First-principles data

compound, symmetry, system, theory, maximum power factor divided by relaxation time at 300 K with a Seebeck coefficient magnitude of at least 100 μV/K [×10¹⁰ W/(m K² s)], maximum power factor divided by relaxation time at 600 K with a Seebeck coefficient magnitude of at least 100 μV/K [×10¹⁰ W/(m K² s)]
I1 In1, Cmcm, conduction electrons, r²SCAN + SOC, 4.5, 16